A substitutional Sb impurity at the Si site (site 2 of 2) in rhombohedral ordered Sn$_{0.25}$Si$_{0.25}$Ge$_{0.5}$ (space group R3m) (sublattice concentration 1/8) was studied in DFT (LDA), where its density of states N(E) averaged over approximately E$_{F}$ ± 0.4 eV equals 0.132 states/eV per atom.

Within DFT-PBE, monoclinic CGe$_{2}$Si$_{7}$Sn$_{2}$ (space group Cm) is found to have a density of states N(E) averaged over approximately E$_{F}$ ± 0.4 eV of 0.146 states/eV per atom.

Within DFT-PBEsol, shandite-type Pb$_{2}$Rh$_{3}$S$_{2}$ is found to have a density of states N(E) averaged over approximately E$_{F}$ ± 0.4 eV of 0.500 states/eV per atom.

Within DFT-PBEsol, a neutral O interstitial defect in tetragonal Ge (space group I4$_{1}$/amd) (32-atom simulation cell, +0.5% equibiaxial strain parallel to (001)) is found to have a density of states N(E) averaged over approximately E$_{F}$ ± 0.4 eV of 0.033 states/eV per atom.

Within DFT-r2SCAN, a neutral O interstitial defect in trigonal Te$_{2}$Zr (space group P$\bar{3}$m1) (27-atom supercell) is found to have a density of states N(E) averaged over approximately E$_{F}$ ± 0.4 eV of 0.259 states/eV per atom.

Within DFT-r2SCAN, the neutral Sr vacancy in tetragonal Al$_{4}$Sr (space group I4/mmm) (25-atom supercell) is found to have a density of states N(E) averaged over approximately E$_{F}$ ± 0.4 eV of 0.256 states/eV per atom.

Within DFT-PBE, the neutral Sn vacancy (site 2 of 2) in orthorhombic AuCu$_{2}$Sn (space group Amm2) (32-atom supercell) is found to have a density of states N(E) averaged over approximately E$_{F}$ ± 0.4 eV of 0.341 states/eV per atom.

Within DFT-r2SCAN, the neutral Cs vacancy in tetragonal CsMn$_{2}$P$_{2}$ (space group I4/mmm) (25-atom supercell) (remark: doubtful: the run may have ended in a false, metastable or unconverged electronic or spin state) is found to have a density of states N(E) averaged over approximately E$_{F}$ ± 0.4 eV of 0.539 states/eV per atom, a spin polarization near the Fermi level of -39.03 %, a net spin magnetic moment per cell of 20.74 μB and a largest local spin magnetic moment μ$_{spin}$ of 2.074 μB.